Computed values

| crystal | space group | case | functional | remark | result | measured |
|---|---|---|---|---|---|---|
| AgCd2GaS4 | Pmn2_1 | - | DFT (r2SCAN) | - | bulk modulus B 63 GPa | - |
| LiSbTeO6 | R3 | - | DFT (r2SCAN) | no self-trapped carrier was found | electron self-trapping energy 0.00 eV | - |
| Ti2Ge | I4/mcm | - | r2SCAN+rVV10 | - | area-averaged γ of the equilibrium crystal shape (ECS) 2.228 J m-2; particle flatness (Wulff model) 1.11; elongation of the equilibrium morphology 1; equilibrium morphology sphericity 0.95; formation energy E_f of 5 nm NPs -0.353 eV atom⁻¹ | - |
| GdCu5Al7 | Imm2 | - | DFT (r2SCAN) | - | vF (rms) 6.39 10⁵ m/s; a-axis plasma frequency 4.72 eV; ωp,b 3.92 eV; ωp (E ∥ c) 3.54 eV | - |
| Ba2NbO4 | I4/mmm | - | DFT (r2SCAN) | - | elongation of the equilibrium morphology 1; particle flatness (Wulff model) 1.581; proportion of the equilibrium particle surface occupied by the dominant facet type 42 %; area-averaged γ of the equilibrium crystal shape (ECS) 0.71 J m-2; formation energy E_f of 5 nm NPs -2.921 eV atom⁻¹; equilibrium morphology sphericity 0.86 | - |
| Ag4HgGe2S7 | Cc | - | DFT (r2SCAN) | - | crystal density 5.24 g/cm³; energy above the lowest-energy combination of other phases 3 meV atom⁻¹; E_coh 3.18 eV atom⁻¹ | density = 5.321 g/cm³ (monoclinic, calculated from X-ray cell) |
| Mn7ZnN2 | P4/mmm | (001) surface | RPBE | on the MnZn side of (001), next to Mn | ΔE‡(H2* dissociation, RPBE) 0.19 eV; transition-state energy ETS for dissociative adsorption of H2 with the RPBE functional 0.02 eV; E_ads(dissociated H2, adjacent fragments, RPBE) -0.05 eV | - |
| SrPrCuSe3 | Pnma | - | r2SCAN+rVV10 | 4f levels left out | calculated bandgap energy 1.23 eV | - |
| K3Na2AuP2 | P63/mmc | - | hybrid DFT (HSE06) | - | calculated bandgap energy 1.27 eV | - |
| Dy2Fe12Al5 | R3m | - | DFT (r2SCAN) | - | volume per atom 14.4 Å³ per atom | - |
| Hf24CrGe15 | Imm2 | - | DFT (r2SCAN) | - | shear elastic modulus 90 GPa; elastic modulus 222 GPa | - |
| Pt2CuIn | P4/mmm | (111) surface | DFT (r2SCAN) | - | surface energy 1.34 J m-2 | - |